DFT results

With DD-PBE0 on HSE06 geometries, we obtain for the complex formed by C substituting for O and La substituting for Zr in monoclinic zirconium(IV) oxide (charge 0, spin 1/2, on the O site with 4 Zr at a mean 2.21 Å, about C1 symmetry, nucleus: Zr with 6 O at 2.03 to 2.22 Å and 1 C at 2.54 Å, 2.54 Å from the atom with the most spin) (remark: the isotropic part is numerically unsure by about 3 MHz; the isotropic part lacks core polarization) a ⁹¹Zr isotropic hyperfine coupling constant of -48.0 MHz.